Task: estimate the r2SCAN with a full core hole result for an O atom (of a hydroxyl; neighbours Ga at 1.86 Å (which has 4 O), Ga at 1.90 Å (4 O); H at 1.033 Å; 1.03 Å from the defect) at interstitial H (charge +1; as a hydroxyl; nearest metals Ga at 2.3 Å, Ga at 2.3 Å, Zn at 2.5 Å, In at 2.9 Å and In at 3.0 Å) in amorphous InGaZnO4 of low density (5.53 g/cm³) (remark: such values missed their lab check; a learned potential made the glass; includes a lasting rearrangement of the glass).
Answer: O K-edge onset energy relative to that of the same atom in the defect-free cell 1.42 eV and defect-induced shift of the same atom's O K-edge absorption centroid 0.83 eV